v2-sregTM gives NbSe2 [P63/mmc] (-3% biaxial strain in the (0001) plane, other dimensions held) a DOS within ~0.4 eV of E$_{F}$ of 0.579 states/eV per atom.